Simulation summary

[HSE06] 3C-SiC (F-43m), interstitial Na (remark: a lower state may be missing; this method missed its lab check): most positive stable charge state = 1 e, lowest stable net charge = 0.00 e